SrCaZn3 [Cmcm] by DFT-r2SCAN -> CIELAB lightness 87, color coordinate a* 0.00, b* (CIELAB color) 3, CIE 1976 a,b chroma 3